DFT results

When Y$_4$Ag$_2$InGa (R$\bar{3}$m) is calculated with r²SCAN+D3(BJ)-ATM, the density of states within about 0.2 eV of the Fermi level is 0.644 states/eV per atom.
When substitutional Nb on the Sn site in NaCl-type SnSe (doped with 25% niobium) is calculated with SCAN+rVV10, the theoretical gap between filled and empty levels is 0.000 eV.